Crystal, Space group, System, Theory, Volume [Å³ per atom]
LaSH, P-6m2, at 6 gigapascals, MACE-MPA-0 (machine-learned potential), 17.0